Compound  Symmetry  System  Method  Remark  Phonon thermal conductivity at 300 K and a defect density of 1 × 10¹⁷ cm⁻³ [W/(m K)]  κL at 300 K with 1 × 10¹⁸ defects/cm³ [W/(m K)]  Phononic thermal conductivity at 300 K with 1 × 10¹⁹ defects per cubic centimetre [W/(m K)]  Lattice heat conductivity for 1 × 10²⁰ defects per cubic centimetre at 300 K [W/(m K)]  Phonon thermal conductivity at 300 K and a defect density of 1 × 10²¹ cm⁻³ [W/(m K)]
zinc-blende InAs  F4̄3m  Al at the In position (Al_In), charge-neutral  r2SCAN + T-matrix and Boltzmann transport  this method missed its lab check; the host's gap nearly or wholly closes in this functional  24.2  24.1  23.2  18.3  8.93